excess hydrogen atom in a-W₂N, one cell, deepest site, neighbors: W (1.85 Å), W (1.88 Å), W (1.94 Å), ZPE excluded by r2SCAN (remark: not checked against measurements; the glass itself settled at a site, which makes this unsure; a learned potential made the glass) → solution energy at the most stable site (per atom, from H2 gas) -0.15 eV